formula; symmetry; system; theory; remark; result
monoclinic HfZr3S6 (010); C2/m, no. 12; thickness t = 10.7 Å; HSE06; -; density of electronic states g(E) within roughly 0.2 eV on either side of the Fermi level 0.383 states/eV per atom
SnGe2; Imma; (110) surface, 6.0 Å film, hydrogen-capped; HSE06; -; ionization energy 5.42 eV
orthorhombic Ni5Al3; Cmmm, no. 65; -; HISS; -; density of electronic states g(E) within roughly 0.4 eV on either side of the Fermi level 0.282 states/eV per atom
tetragonal Ni2GaSi; P4/mmm, no. 123; -; r2SCAN; -; cell volume per atom 11.4 Å³/atom
V2Pd3Au3; Fmmm; -; LDA; -; "density of electronic states g(E) within roughly 0.4 eV on either side of the Fermi level 1.138 states/eV per atom; spin polarization near the Fermi level 86.36 %; largest on-site spin moment 2.081 Bohr magnetons"
cubic barium disilicide; -; -; r2SCAN+D3(BJ)-ATM; -; theoretical highest occupied to lowest unoccupied eigenvalue gap 0.170 eV
IrCo2Ni; -; (11-20)-oriented film, film thickness ~8 Å; HISS; doubtful: the run may have ended in a false, metastable or unconverged electronic or spin state; "density of electronic states g(E) within roughly 0.2 eV on either side of the Fermi level 0.155 states/eV per atom; spin polarization near the Fermi level 22.42 %; largest on-site spin moment 2.292 Bohr magnetons"
trigonal Au2CuSn3; P312, no. 149; neutral Cu on the Au site (Cu_Au) (next to 2 Cu and 6 Sn), 36-atom host supercell; vdW-DF; -; density of electronic states g(E) within roughly 0.4 eV on either side of the Fermi level 0.376 states/eV per atom
tetragonal Sc5CoZn4; P4/mmm, no. 123; Hg incorporated on the Zn sublattice (Hg_Zn) (8-fold site), 1 of 16 replaced; PBEsol; doubtful: two programs disagree under PBEsol; "total spin magnetic moment of the cell 1.341 Bohr magnetons; largest on-site spin moment 0.656 Bohr magnetons"
orthorhombic WInO4; Cmmm, no. 65; neutral In on the W site (In_W), 24-atom host supercell; r2SCAN; -; "mean outward NN displacement Δr around the defect 0.158 Å; maximum host-atom displacement 0.248 Å"
orthorhombic BaMnF4 (barium manganese fluoride); Cmc2_1, no. 36; (010) slab, thickness t = 7.5 Å; HSE06; not the ground state; surface energy per unit area 0.30 J m-2
orthorhombic Mg4STe3; Pmm2, no. 25; neutral Te vacancy (V_Te) (site 1 of 2), 32-atom host supercell, chemical potentials taken from the elemental phases; MACE-MPA-0 (machine-learned potential); -; E_f 3.70 eV